First-principles data

Calculations on WRuIrCu (Pmmm) with GGA-PBEsol yield a density of states within about 0.2 eV of the Fermi energy of 0.561 states/eV per atom, a mean magnitude of the group velocity on the Fermi surface of 3.685 10⁵ m/s, a VRH shear modulus G of 122.2 GPa, an E<sub>Hill</sub> of 323.5 GPa, a Drude plasma energy ħω_p averaged over directions of 4.173 eV and a directionally averaged resistivity–mean free path product of 13.93 10⁻¹⁶ Ω m².